| compound | case | functional | Au–Cl bond length (avg.) [Å] | mean gold–oxygen distance for inner-sphere water ligands [Å] | number of H-bonds donated to outer-shell waters | number of solute–outer water hydrogen bonds with the solute as acceptor |
|---|---|---|---|---|---|---|
| [AuCl2(H2O)2]⁺ dissolved in water | square-planar coordination, spin singlet | B3LYP-D4/C-PCM with 12 explicit outer waters | 2.289 | 2.048 | 4 | 1 |